With r2SCAN, we obtain for KGaO2 in P63/mmc, hexagonal (remark: doubtful) an orientationally averaged effective hole mass (harmonic average) of 1.543 mₑ.
With optPBE-vdW, we obtain for Ba3Mg2CdO6 in C2 (remark: doubtful) an orientationally averaged effective hole mass (harmonic average) of 3.615 mₑ.
Calculations on CsK3H4 in I4/mmm, tetragonal with r2SCAN yield an orientationally averaged effective hole mass (harmonic average) of 0.951 mₑ.
With PBEsol, we obtain for CsYIn2I5Br in P1, triclinic an orientationally averaged effective hole mass (harmonic average) of 0.648 mₑ, a G_VRH of 1.65 GPa, an E_VRH of 4.71 GPa, a highest zone-center phonon frequency of the computed cell of 170.9 cm^-1, an enthalpy of mixing ΔH_mix from the R3 end members CsYIn2Br6 and CsYIn2I6 of -0.143 meV atom⁻¹ and an isotropic Poisson ratio (VRH) of 0.424.
Calculations on AlGa3Sb3As in Pm, monoclinic with TASK yield an orientationally averaged effective hole mass (harmonic average) of 0.149 mₑ.
Calculations on LaLuCu2O2Te2 in P4mm, tetragonal with PBEsol yield an orientationally averaged effective hole mass (harmonic average) of 0.345 mₑ, a G_VRH of 22.25 GPa, an E_VRH of 61.12 GPa, an elastic modulus C11 of 161.6 GPa and an elastic modulus C12 of 48.11 GPa.
With PBEsol+D3(BJ), we obtain for PbMg4Se5 in Imm2 (remark: doubtful) an orientationally averaged effective hole mass (harmonic average) of 1.966 mₑ.
With r2SCAN, we obtain for Hf2GeN4 in P-3m1 an orientationally averaged effective hole mass (harmonic average) of 0.895 mₑ.
Calculations on CsGeSe3 in P-1 with r2SCAN (remark: doubtful) yield an orientationally averaged effective hole mass (harmonic average) of 1.716 mₑ.
Calculations on MgB2O4 in Cccm, orthorhombic with PBEsol (remark: doubtful) yield an orientationally averaged effective hole mass (harmonic average) of 1.120 mₑ.
With r2SCAN+D3(BJ), we obtain for MgSc2Se4 in R-3m, rhombohedral an orientationally averaged effective hole mass (harmonic average) of 1.171 mₑ.
Calculations on CsIrO2 in P-3m1, trigonal with PBEsol (remark: doubtful) yield an orientationally averaged effective hole mass (harmonic average) of 1.457 mₑ.
Calculations on TlGa3Al2As6 in P3m1, trigonal with r2SCAN (remark: doubtful: the gap is so narrow that the bands may be inverted) yield an orientationally averaged effective hole mass (harmonic average) of 0.119 mₑ.
Calculations on MgCdZn2O4 in R3m, rhombohedral with PBEsol yield an orientationally averaged effective hole mass (harmonic average) of 0.527 mₑ, a G_VRH of 30.82 GPa, an E_VRH of 85.40 GPa, an elastic modulus C11 of 175.0 GPa and an elastic modulus C12 of 95.31 GPa.
With optPBE-vdW, we obtain for MgHg2Zn3S6 in P3m1, trigonal an orientationally averaged effective hole mass (harmonic average) of 0.429 mₑ.
With PBEsol, we obtain for Ga4AlP2As3 in R3m an orientationally averaged effective hole mass (harmonic average) of 0.146 mₑ, a G_VRH of 45.74 GPa, an E_VRH of 114.3 GPa, an elastic modulus C11 of 145.3 GPa and an elastic modulus C12 of 45.80 GPa.